Simulation summary

- Fe₃Pt, (111)-oriented slab, ~9 Å thick: PBE vacuum work function 4.8 eV
- BiSbSe₃, neutral bismuth monovacancy in a sheet, 35-atom supercell: PBEsol (remark: doubtful) vacuum work function 5.6 eV
- IrCuAl₄ (I422): PBE near-Fermi-level density of states (DOS, window half-width ≈ 0.4 eV) 0.402 states/eV per atom
- Be24HfMn (C2/m): MACE-MPA-0 (machine-learned potential) GH 112.3 GPa, aggregate Young's modulus Y (VRH) 260.4 GPa, νH 0.159